Relaxed structures from a DFT study of the etch step (*Ge)(*GeH)GeCl2 → the surface without it + GeCl2(g) (GeCl2 leaving; once the site has reacted with 1 HCl) on Ge(110), with one H on each top Ge atom

They can include metastable forms, forms that only their symmetry keeps from distorting, and reference structures, such as a clean host or a free molecule. Many lattices were held, and may come from another functional. Learned potentials proposed many of the starting structures, and made any amorphous part.

A slab (2 Cl, 60 Ge and 24 H atoms), relaxed in r2SCAN+rVV10 with the first 24 atoms held:
86
Lattice="11.9997 0 0 0 11.3135 0 0 0 25" pbc="T T F"
H 2 0.518 6
H 6 0.518 6
H 10 0.518 6
H 0 3.724 6
H 4 3.724 6
H 8 3.724 6
H 2 6.175 6
H 6 6.175 6
H 10 6.175 6
H 0 9.381 6
H 4 9.381 6
H 8 9.381 6
Ge 2 1.414 7.253
Ge 6 1.414 7.253
Ge 10 1.414 7.253
Ge 0 2.828 7.253
Ge 4 2.828 7.253
Ge 8 2.828 7.253
Ge 2 7.071 7.253
Ge 6 7.071 7.253
Ge 10 7.071 7.253
Ge 0 8.485 7.253
Ge 4 8.485 7.253
Ge 8 8.485 7.253
Ge 2.011 0.006 9.232
Ge 7.987 4.23 9.234
Ge 11.993 4.241 9.229
Ge 2.002 5.647 9.229
Ge 5.996 5.659 9.236
Ge 9.988 5.661 9.237
Ge 0.017 9.916 9.222
Ge 4.003 9.906 9.244
Ge 7.989 9.91 9.239
Ge 10.001 11.3 9.226
Ge 5.999 0.014 9.286
Ge 4.006 4.228 9.253
Ge 9.995 1.378 11.225
Ge 8.009 2.804 11.222
Ge 11.991 2.794 11.196
Ge 2.003 7.066 11.213
Ge 5.986 7.085 11.222
Ge 10.012 7.164 11.17
Ge 0.026 8.527 11.22
Ge 3.983 8.492 11.236
Ge 7.977 8.523 11.248
Ge 2.001 1.381 11.251
Ge 3.997 2.798 11.256
Ge 5.99 1.383 11.366
Ge 11.989 4.28 13.109
Ge 8.118 4.37 13.073
Ge 10.073 5.777 13.131
Ge 4.045 4.204 13.245
Ge 2.018 5.603 13.166
Ge 6.042 5.629 13.173
Ge 9.988 0.002 13.254
Ge 3.931 9.793 13.314
Ge 7.997 9.875 13.311
Ge 11.988 9.889 13.258
Ge 1.983 11.307 13.279
Ge 5.93 11.194 13.393
H 6.859 2.24 14.666
Ge 8.155 3.02 15.043
Ge 11.962 2.942 15.101
Ge 1.885 1.503 15.202
Ge 10.028 1.505 15.173
Ge 1.948 6.936 15.173
Ge 6.034 6.965 15.184
Ge 10.025 7.057 15.199
Ge 3.973 8.234 15.217
Ge 0.026 8.429 15.218
Ge 3.917 2.858 15.302
Ge 8.001 8.395 15.25
Ge 5.515 1.01 15.629
H 7.862 3.809 16.33
H 11.964 3.845 16.358
H 1.891 6.004 16.408
H 6.056 6.024 16.414
H 10.041 6.06 16.384
H 1.629 0.668 16.467
H 10.052 0.687 16.478
H 3.883 3.78 16.535
H 0.078 9.317 16.485
H 7.98 9.273 16.52
H 3.949 8.952 16.565
Cl 7.165 0.891 17.095
Cl 4.188 11.264 17.077

A slab (2 Cl, 60 Ge and 24 H atoms), relaxed in r2SCAN+rVV10 with the first 24 atoms held:
86
Lattice="11.9997 0 0 0 11.3135 0 0 0 25" pbc="T T F"
H 2 0.518 6
H 6 0.518 6
H 10 0.518 6
H 0 3.724 6
H 4 3.724 6
H 8 3.724 6
H 2 6.175 6
H 6 6.175 6
H 10 6.175 6
H 0 9.381 6
H 4 9.381 6
H 8 9.381 6
Ge 2 1.414 7.253
Ge 6 1.414 7.253
Ge 10 1.414 7.253
Ge 0 2.828 7.253
Ge 4 2.828 7.253
Ge 8 2.828 7.253
Ge 2 7.071 7.253
Ge 6 7.071 7.253
Ge 10 7.071 7.253
Ge 0 8.485 7.253
Ge 4 8.485 7.253
Ge 8 8.485 7.253
Ge 7.997 4.232 9.246
Ge 3.994 4.272 9.205
Ge 11.98 4.254 9.246
Ge 1.989 5.66 9.235
Ge 6.014 5.665 9.243
Ge 0.008 9.88 9.245
Ge 3.999 9.892 9.234
Ge 1.997 11.304 9.224
Ge 6.006 11.294 9.225
Ge 10.007 11.306 9.246
Ge 9.967 5.682 9.258
Ge 8.006 9.892 9.258
Ge 1.998 1.399 11.211
Ge 5.977 1.413 11.195
Ge 10.003 1.402 11.246
Ge 0.002 2.822 11.229
Ge 4 2.836 11.157
Ge 7.999 2.811 11.244
Ge 0.001 8.436 11.231
Ge 4.016 8.449 11.211
Ge 2.03 7.018 11.267
Ge 6.024 7.053 11.265
Ge 9.962 7.1 11.273
Ge 7.95 8.585 11.344
Ge 1.918 11.21 13.146
Ge 4.14 4.102 13.244
Ge 0.073 4.219 13.234
Ge 10.054 5.65 13.247
Ge 11.924 9.829 13.217
Ge 3.946 9.858 13.189
Ge 9.992 0.027 13.276
Ge 5.733 0.216 13.315
Ge 8.081 4.207 13.255
Ge 2.105 5.558 13.264
Ge 6.071 5.617 13.263
Ge 7.864 10.095 13.383
Ge 4.461 2.073 14.68
Ge 2.191 1.262 15.115
Ge 0.284 2.786 15.195
Ge 2.016 7.026 15.209
Ge 6.003 7.078 15.222
Ge 9.983 7.096 15.214
Ge 0.016 8.427 15.211
Ge 3.986 8.445 15.182
Ge 7.98 8.507 15.249
Ge 10.27 1.433 15.256
Ge 8.321 2.869 15.283
H 7.149 1.878 15.38
H 5.126 2.385 16.056
H 2.139 0.361 16.37
H 3.963 9.349 16.442
H 10.229 0.519 16.504
H 0.331 3.674 16.461
H 8.277 3.799 16.508
H 2.03 6.157 16.49
H 6.001 6.184 16.487
H 9.928 6.205 16.48
H 0.063 9.343 16.459
H 8.007 9.305 16.582
Ge 5.852 0.246 17.235
Cl 7.455 1.125 18.466
Cl 4.189 0.385 18.667

A slab (59 Ge and 24 H atoms), relaxed in r2SCAN+rVV10 with the first 24 atoms held:
83
Lattice="11.9997 0 0 0 11.3135 0 0 0 25" pbc="T T F"
H 2 0.518 6
H 6 0.518 6
H 10 0.518 6
H 0 3.724 6
H 4 3.724 6
H 8 3.724 6
H 2 6.175 6
H 6 6.175 6
H 10 6.175 6
H 0 9.381 6
H 4 9.381 6
H 8 9.381 6
Ge 2 1.414 7.253
Ge 6 1.414 7.253
Ge 10 1.414 7.253
Ge 0 2.828 7.253
Ge 4 2.828 7.253
Ge 8 2.828 7.253
Ge 2 7.071 7.253
Ge 6 7.071 7.253
Ge 10 7.071 7.253
Ge 0 8.485 7.253
Ge 4 8.485 7.253
Ge 8 8.485 7.253
Ge 7.999 4.233 9.248
Ge 3.995 4.272 9.201
Ge 11.985 4.254 9.243
Ge 1.991 5.66 9.235
Ge 6.015 5.664 9.242
Ge 0.01 9.88 9.247
Ge 4.007 9.893 9.235
Ge 2.002 11.304 9.228
Ge 6.01 11.3 9.228
Ge 10.009 11.306 9.246
Ge 9.973 5.678 9.258
Ge 8.006 9.893 9.254
Ge 2.003 1.404 11.214
Ge 5.976 1.416 11.202
Ge 10.006 1.411 11.241
Ge 0.008 2.828 11.229
Ge 4.001 2.842 11.15
Ge 7.998 2.814 11.249
Ge 0.011 8.434 11.233
Ge 4.026 8.46 11.217
Ge 2.043 7.022 11.265
Ge 6.03 7.058 11.26
Ge 9.969 7.097 11.273
Ge 7.958 8.587 11.337
Ge 4.136 4.1 13.234
Ge 0.073 4.235 13.232
Ge 11.931 9.844 13.209
Ge 3.962 9.885 13.185
Ge 1.926 11.226 13.159
Ge 9.987 0.028 13.262
Ge 5.74 0.254 13.342
Ge 8.069 4.212 13.266
Ge 2.113 5.569 13.266
Ge 6.06 5.62 13.256
Ge 10.048 5.655 13.255
Ge 7.859 10.101 13.37
Ge 4.467 2.12 14.707
Ge 2.201 1.298 15.119
Ge 10.257 1.443 15.232
Ge 0.273 2.794 15.187
Ge 2.033 7.054 15.206
Ge 6.002 7.087 15.209
Ge 9.987 7.116 15.215
Ge 0.023 8.442 15.199
Ge 4.004 8.479 15.177
Ge 7.976 8.518 15.24
Ge 8.352 2.933 15.334
H 7.148 2.044 15.678
H 5.113 2.502 16.049
H 2.15 0.408 16.386
H 0.066 9.361 16.445
H 4.017 9.395 16.427
H 10.219 0.529 16.482
H 0.29 3.678 16.459
H 8.52 3.948 16.483
H 2.038 6.192 16.494
H 5.984 6.202 16.481
H 9.947 6.238 16.492
H 7.975 9.319 16.568

A slab (59 Ge and 24 H atoms), relaxed in r2SCAN+rVV10 with the first 24 atoms held:
83
Lattice="11.9997 0 0 0 11.3135 0 0 0 25" pbc="T T F"
H 2 0.518 6
H 6 0.518 6
H 10 0.518 6
H 0 3.724 6
H 4 3.724 6
H 8 3.724 6
H 2 6.175 6
H 6 6.175 6
H 10 6.175 6
H 0 9.381 6
H 4 9.381 6
H 8 9.381 6
Ge 2 1.414 7.253
Ge 6 1.414 7.253
Ge 10 1.414 7.253
Ge 0 2.828 7.253
Ge 4 2.828 7.253
Ge 8 2.828 7.253
Ge 2 7.071 7.253
Ge 6 7.071 7.253
Ge 10 7.071 7.253
Ge 0 8.485 7.253
Ge 4 8.485 7.253
Ge 8 8.485 7.253
Ge 7.998 4.232 9.248
Ge 3.995 4.271 9.201
Ge 11.984 4.254 9.244
Ge 1.992 5.66 9.235
Ge 6.014 5.663 9.242
Ge 0.011 9.88 9.247
Ge 4.007 9.893 9.235
Ge 2.002 11.304 9.228
Ge 6.01 11.302 9.23
Ge 10.008 11.306 9.246
Ge 9.971 5.679 9.257
Ge 8.005 9.894 9.255
Ge 2.003 1.404 11.216
Ge 5.976 1.416 11.206
Ge 10.005 1.409 11.242
Ge 0.006 2.827 11.231
Ge 4.001 2.842 11.153
Ge 0.012 8.432 11.231
Ge 4.023 8.46 11.217
Ge 7.998 2.815 11.25
Ge 2.042 7.018 11.267
Ge 6.027 7.058 11.259
Ge 9.967 7.102 11.27
Ge 7.954 8.587 11.337
Ge 4.138 4.103 13.235
Ge 0.071 4.232 13.233
Ge 10.05 5.658 13.25
Ge 11.936 9.842 13.207
Ge 3.962 9.883 13.189
Ge 1.927 11.227 13.16
Ge 9.989 0.023 13.261
Ge 5.741 0.253 13.348
Ge 8.073 4.214 13.264
Ge 2.111 5.565 13.268
Ge 6.063 5.622 13.257
Ge 7.86 10.098 13.372
Ge 4.465 2.123 14.711
Ge 2.2 1.296 15.121
Ge 10.254 1.433 15.234
Ge 0.268 2.791 15.19
Ge 2.03 7.051 15.207
Ge 6.005 7.085 15.212
Ge 9.989 7.115 15.213
Ge 0.024 8.444 15.199
Ge 4.004 8.473 15.18
Ge 7.979 8.516 15.244
Ge 8.37 2.954 15.338
H 7.149 2.108 15.724
H 5.108 2.499 16.056
H 2.15 0.405 16.388
H 0.068 9.362 16.446
H 4.011 9.388 16.431
H 10.214 0.522 16.486
H 0.284 3.674 16.463
H 8.589 3.988 16.464
H 2.033 6.189 16.495
H 5.99 6.196 16.482
H 9.952 6.239 16.49
H 7.98 9.316 16.572
